Computed values

At the MACE-MPA-0 (machine-learned potential) level, a neutral vacant C site (site 1 of 6) in C₆Si₅Sn in P3m1, No. 156 (48-atom cell, μi = μi(pure element)) shows an E_f of 3.26 eV.
At the GGA-PBE level, Ag₃Cl₄Li in C2/m, No. 12 shows a mean atomic volume of 21.1 Å3/atom.
At the PET-OMat-S (machine-learned potential) level, the MgPb (112̄0) surface in R3̄m, No. 166 (8.9 Å thin film) shows a surface formation energy of 0.40 J m-2.
At the r²SCAN level, the Cu₄NaSb₂ (112̄0) surface in R3̄m, No. 166 (8.6 Å thin film) shows a density of states within about 0.2 eV of the Fermi energy of 0.406 states/eV per atom.
According to HSE06@PBE, a sheet of InGaS2 (remark: doubtful) has a conduction band minimum below the vacuum level of 3.75 eV.
According to HSE06@PBE, the (100) surface of SnSi2Ge3 in Pmn21 (6.2 Å film, hydrogen-capped) has a computed energy band gap of 2.11 eV.
According to GGA-PBE, As on a lattice site in a sheet of carbon (C) (1 of 54 replaced) has a computed energy of the lowest unoccupied state relative to the highest occupied state of 0.000 eV.
At the GGA-PBE level, Pb₂S₂SeSn₂Te in Pm, No. 6 shows a mean atomic volume of 29.4 Å3/atom.
According to GGA-PBE, Pb on the Al site in AlCu₂InO₄ in P3̄m1, No. 164 (1 of 4 replaced) has a lattice parameter a of 3.223 Å, a unit cell dimension c of 11.59 Å, an average distance from the dopant site to its 6 nearest neighbors of 2.329 Å and a change in average atomic volume of 7.284 %.
At the r²SCAN level, TiRuO4 in Cmmm shows a density of states within about 0.2 eV of the Fermi energy of 0.389 states/eV per atom, a DOS spin polarization near EF of -91.54 % and a maximum site-projected spin moment of 1.151 Bohr magnetons.
At the GGA-PBE level, the rock-salt titanium carbide (110) surface in Fm3̄m, No. 225 (19.9 Å thin film) shows an average distance from each atom to its closest neighbor of 2.133 Å, a vertical distance between the film's topmost and bottommost nuclei of 18.36 Å and a shortest interatomic distance d_min of 2.033 Å.
According to DFT-LDA, Fe₃Mn in Cmmm, No. 65 (remark: doubtful: it includes the strain energy of another functional's geometry) has a heat of formation of 0.06 eV per atom.